DFT (PBEsol) run on Mn3HgTe4 [Pm] (remark: not the ground state) finished: electronic density of states near the Fermi level (within about 0.2 eV) = 0.304 states/eV per atom, spin polarisation of the electronic states near the Fermi level = -40.64 %, largest on-site spin moment = 4.406 Bohr magnetons
DFT (r2SCAN) run on orthorhombic NbNi3 [#59], +1.6% biaxial strain in the (010) plane, other dimensions held finished: average distance from each atom to its closest neighbor = 2.525 Å, minimum first-shell coordination distance d_min of Nb = 2.537 Å, d_max from Nb to its first coordination shell = 2.654 Å
hybrid DFT (HSE06) run on cubic IrBiSe [#198] finished: V/N = 20.9 Å3/atom
r2SCAN+rVV10 run on NiAs-type titanium arsenide finished: electronic density of states near the Fermi level (within about 0.2 eV) = 0.750 states/eV per atom, mean magnitude of the group velocity on the Fermi surface = 3.186 10⁵ m/s
SCAN+rVV10 run on tetragonal Y2BiO2 [#139] finished: formation energy per atom = -3.04 eV/atom
DFT (r2SCAN) run on cubic HfCuRhIn [#216] finished: formation energy per atom = -0.50 eV/atom
PET-OMAD-S (machine-learned potential) run on monoclinic B4AsP3 [#8] finished: incompressibility = 153 GPa
DFT (PBEsol) run on tetragonal BaHN [#107] finished: elastic-constant Debye temperature TD = 254.1 K
vdW-DF2 run on orthorhombic AlInSbBi [#25], -1.6% biaxial strain in the (010) plane (remark: without LO-TO splitting) finished: highest phonon wavenumber at q = 0 (without LO–TO splitting) = 266 1/cm
DFT (PBEsol) run on Nb2VMn3Al6 [Imm2] finished: V/N = 13.5 Å3/atom
GAM run on trigonal Ga3PBi2 [#156] finished: V/N = 30.9 Å3/atom
MGGAC run on VSi [P213] finished: electronic density of states near the Fermi level (within about 0.2 eV) = 0.419 states/eV per atom